free-standing (111) slab of nonpolar orthorhombic (Pbcn) Hf$_{0.5}$Zr$_{0.5}$O$_2$ with 5 cation layers, +1.5% equibiaxial strain, adsorbate-free, plane-by-plane Hf/Zr alternation, hkl relative to a 4.9 × 5.7 × 5.2 Å cell by PBEsol on r2SCAN+rVV10 geometries (remark: not checked against measurements) -> surface formation energy (mean of both faces, relative to the equally strained crystal) 1.3 J m⁻², energy difference ΔE relative to the undeformed monoclinic (P21/c) bulk crystal 564.4 meV per cation, energy of the equally strained parent crystal relative to the unstrained bulk monoclinic (P21/c) phase 161.8 meV per cation, magnitude of the vacuum potential step across the slab 0.10 eV
free-standing ZrO$_2$ slab (parent phase: antipolar orthorhombic Pbca, orientation: (100), cation layers: 12), indices in the a, b, c = 10.1, 5.3, 5.1 Å setting, adsorbate-free by LDA on r2SCAN+rVV10 geometries (remark: not checked against measurements) -> surface formation energy (mean of both faces) 1.9 J m⁻², relative energy with the bulk monoclinic (P21/c) phase set to zero 296.9 meV per cation, bulk energy of the parent phase with respect to monoclinic P21/c bulk 26.4 meV per cation, magnitude of the vacuum potential step across the slab 0.01 eV
unsupported 12-cation-layer (011) slab cleaved from ferroelectric o-HfO$_2$ (Pca21), polar axis [001], positive face: F⁻ added, negative face: O → F, 1 each per 37 Å² by one-shot HSE06 on r2SCAN+rVV10 orbitals and geometries (remark: not checked against measurements) -> surface formation energy (mean of both faces, relative to the crystal and free HF and H2O at 0 K) 0.9 J m⁻², ΔE vs. bulk m-phase (P21/c) and free HF and H$_2$O at 0 K 248.7 meV per cation, bulk energy of the parent phase with respect to monoclinic P21/c bulk 71.9 meV per cation, E(modified film + released H$_2$O) − E(bare film + consumed HF), per pair of charges added to the faces -4.824 eV, ionisation potential shift relative to the clean slab (measured from the bulk valence band maximum, averaged over the two faces) 0.98 eV